Calculated properties

(111) surface of copper, initially bare, with 18.2 hydrogen atoms added per square nanometer, recoil ejection of CuH from the surface, outward-normal kick to the whole CuH group incl. shared ligands, 9 Cu-Cu, 2 Cu-H and 2 H-Cu bonds to the surface, Cu 0.85 Å below the highest atom, 0.66 nm² cell, 0 K by r2SCAN molecular dynamics (remark: not checked against measurements) → outward kinetic energy left to the Cu once it has escaped (estimated after a recoil of 5.732 eV) 0.12 eV, outward kinetic energy left to the Cu once it has escaped (estimated after a recoil of 6.047 eV) 0.44 eV, outward kinetic energy left to the Cu once it has escaped (estimated after a recoil of 7.094 eV) 1.48 eV